Calculated properties

- clean (0001) surface of ruthenium, intact adsorbed SiCl2, coverage 0.99 per nm²: r2SCAN on r2SCAN+rVV10 geometries (remark: at best metastable, as a reacted form is lower) work function with the adsorbate 5.23 eV